Simulation summary

| crystal | symmetry | case | functional | average distance d_avg from Nb to the 6 nearest atoms [Å] |
|---|---|---|---|---|
| Sc2TaNbO8 | #3 | 1/1 SL | DFT-LDA | 1.981 |
| TaNbO4F2 | #47 | 3/3 SL | DFT (PBEsol) | 1.961 |